Q: What does DFT (r2SCAN) give for a (100)-oriented tetragonal K₂AgSbO₄ surface (P4/mmm)?
A: The E_surf is 0.7 J/m².

Task: estimate the DFT (r2SCAN) result for a (100)-oriented triclinic Bi₁₂RhTa₂ReO₂₈ surface (P1) (remark: perhaps lowered by a distortion).
Answer: E_surf 0.7 J/m²

Task: estimate the DFT (r2SCAN) result for a (131)-oriented orthorhombic ThCoGe₂ surface (Cmcm) (no spin).
Answer: E_surf 1.3 J/m²

Task: estimate the DFT (r2SCAN) result for a (100)-oriented monoclinic Zn₂Sn₂AsP₃ surface (C2) (remark: may be polar).
Answer: E_surf 1.0 J/m²

Task: estimate the DFT (r2SCAN) result for a (001)-oriented tetragonal AgCu₂TaTe₄ surface (P4̄2m) (remark: may be polar).
Answer: E_surf 0.5 J/m²

Task: estimate the DFT (r2SCAN) result for a (0001)-oriented rhombohedral Hf₃Zr₂Hg₄C₄ surface (R3̄m).
Answer: E_surf 0.4 J/m²

Task: estimate the DFT (r2SCAN) result for a (101̄0)-oriented hexagonal BaTm₂O₄ surface (P6̄).
Answer: E_surf 1.0 J/m²

Task: estimate the DFT (r2SCAN) result for the (011) surface of SrCaAgIO6 (P21) (remark: may be polar).
Answer: E_surf 0.8 J/m²

Task: estimate the DFT (r2SCAN) result for a (221)-oriented tetragonal YFe₄P₂ surface (P4₂/mnm).
Answer: E_surf 1.6 J/m²

Task: estimate the DFT (r2SCAN) result for a (112)-oriented tetragonal Sc₄Co₂GaGe surface (P4/mmm).
Answer: E_surf 1.5 J/m²

Task: estimate the r2SCAN+rVV10 result for a (110)-oriented tetragonal ZrSe surface (I4₁md).
Answer: E_surf 1.6 J/m²

Task: estimate the DFT (r2SCAN) result for the (112̄0) face of aktashite (Cu₆Hg₃As₄S₁₂).
Answer: E_surf 0.3 J/m²